Simulation summary

Task: estimate the RPBE result for tantalum substituting for silicon at the (211) twin boundary in C11b MoSi2 (1 solute atom per 0.85 nm²) (remark: not checked against measurements).
Answer: ΔE_seg for the lowest-energy segregation site, bulk MoSi2 substitutional reference (negative = attractive) -2.53 eV